Simulation summary

Ge (Fd-3m, #227), silicon impurity on a germanium site at a pure-edge Lomer dislocation, Burgers vector 1/2⟨110⟩, line along ⟨110⟩, glide plane (001), core structure: 5/7 ring, one defect per 16.1 Å of line
functional: r²SCAN
remark: the crystal between the cell's cores is strongly sheared
nearest-neighbor distance of Si at the dislocation core, charge state 0: 2.33 angstrom
Löwdin atomic charge of Si at the dislocation core (defect charge state 0): 0.14 e
distance r from the core center, most stable site, charge state 0: 4.5 angstrom
excess Voronoi volume of its most stable site in the clean dislocation core, for charge state 0: -10.7 %